substitutional Zr on the Ni site at the Σ3 (111)[11̄0] symmetric tilt grain boundary of CsCl-type NiAl (one solute atom per 0.57 nm²) was studied in r2SCAN meta-GGA (remark: not checked against measurements), where its segregation energy from a substitutional site in bulk NiAl (negative if bound) (most stable site) equals -0.94 eV.